With transition-state theory on r²SCAN+rVV10, we obtain for the reaction [C4H4N]* + HfCl4 → Cl* + [C4H4N]HfCl3 at a full inhibitor layer of pyrrole (bound by pyrrole + OH* → C4H4N* + H2O; 3.3 per nm²) on a-HfO2 with a surface OH coverage of 6.7 per nm² (1.19 nm² slab cell, gas phase at 10 Pa) (remark: not checked against measurements; in the adsorbed product the ligand only bridges to the surface; one patch of a glass that a learned potential made; other bonds change too; with estimated vibrations) a Arrhenius activation energy of desorption of the gaseous product (250 °C) of 0.83 eV, a log10 of the prefactor of desorption of the gaseous product in s⁻¹ (250 °C) of 19.3 and a log10 of the rate constant of desorption of the gaseous product in s⁻¹ (250 °C) of 11.3. With transition-state theory on r²SCAN+rVV10, we obtain for the reaction OH* + aniline → NHPh* + H2O on β-Si3N4(0001) with surface group densities of 6.0 nm⁻² (OH) and 6.0 nm⁻² (NH) (1.50 nm² slab cell, gas phase at 10 Pa) (remark: not checked against measurements; the slab has a lower form) a Arrhenius activation energy of desorption of the gaseous product (250 °C) of 0.43 eV, a log10 of the prefactor of desorption of the gaseous product in s⁻¹ (250 °C) of 15.2 and a log10 of the rate constant of desorption of the gaseous product in s⁻¹ (250 °C) of 11.0. Calculations on the reaction O-H* + Hf(NMe2)4 → O-Hf(NMe2)3* + HNMe2 (Hf(NMe2)4 = tetrakis(dimethylamido)hafnium) at a full inhibitor layer of pivalic acid (bound by tBuCOOH + OH* → C5H9O2* + H2O; 2.8 per nm²), less one molecule per cell, on a-SiO2 with a surface OH coverage of 4.1 per nm² (1.45 nm² slab cell, gas phase at 10 Pa) with transition-state theory on rev-vdW-DF2//r²SCAN+rVV10 (remark: not checked against measurements; one patch of a glass that a learned potential made; the slab has a lower form; with estimated vibrations) yield a Arrhenius activation energy of desorption of the gaseous product (250 °C) of 0.50 eV and a log10 of the rate constant of desorption of the gaseous product in s⁻¹ (250 °C) of 12.1. With transition-state theory on rev-vdW-DF2//r²SCAN+rVV10, we obtain for the reaction O-H* + SiHCl3 → O-SiHCl2* + HCl on a-Al2O3 with a surface OH coverage of 7.2 per nm² (1.11 nm² slab cell, gas phase at 10 Pa) (remark: not checked against measurements; one patch of a glass that a learned potential made; other bonds change too; the slab has a lower form) a Arrhenius activation energy of desorption of the gaseous product (250 °C) of 0.30 eV and a log10 of the rate constant of desorption of the gaseous product in s⁻¹ (250 °C) of 11.9. Calculations on the reaction O-H* + RuCp2 → O-Ru(C5H5)* + CpH (RuCp2 = bis(cyclopentadienyl)ruthenium) on a-Ta2O5 with a surface OH coverage of 4.7 per nm² (1.27 nm² slab cell, gas phase at 10 Pa) with transition-state theory on r²SCAN+rVV10 (remark: not checked against measurements; one patch of a glass that a learned potential made; the slab has a lower form) yield a Arrhenius activation energy of desorption of the gaseous product (250 °C) of 1.28 eV, a log10 of the prefactor of desorption of the gaseous product in s⁻¹ (250 °C) of 18.2 and a log10 of the rate constant of desorption of the gaseous product in s⁻¹ (250 °C) of 5.8. With transition-state theory on ωB97M-V//r²SCAN+rVV10, we obtain for the reaction [C4H9S]* + Hf(NMe2)4 → NMe2* + [C4H9S]Hf(NMe2)3 (Hf(NMe2)4 = tetrakis(dimethylamido)hafnium) at a full inhibitor layer of butanethiol (bound by BuSH + OH* → C4H9S* + H2O; 3.0 per nm²) on hydroxylated monoclinic ZrO2(-111), with 4.5 bridging OH per nm² (1.33 nm² cell, gas at 10 Pa) (remark: not checked against measurements; in the adsorbed product the ligand only bridges to the surface; with estimated vibrations) a Arrhenius activation energy of desorption of the gaseous product (250 °C) of 1.68 eV and a log10 of the rate constant of desorption of the gaseous product in s⁻¹ (250 °C) of 8.3. Calculations on the reaction Ru(tmm)(CO)3 → Ru(tmm)(CO)2* + CO (Ru(tmm)(CO)3 = tricarbonyl(trimethylenemethane)ruthenium) at a full inhibitor layer of pyridine (bound by pyridine + H* → C5H6N*; 1.4 per nm²) on a-TiO2 with a surface OH coverage of 4.1 per nm² (1.46 nm² slab cell, gas phase at 10 Pa) with transition-state theory on rev-vdW-DF2//r²SCAN+rVV10 (remark: not checked against measurements; one patch of a glass that a learned potential made; the reference layer relaxed to a lower form; the separated products may be too high; with estimated vibrations) yield a Arrhenius activation energy of desorption of the gaseous product (250 °C) of 0.18 eV and a log10 of the rate constant of desorption of the gaseous product in s⁻¹ (250 °C) of 12.6.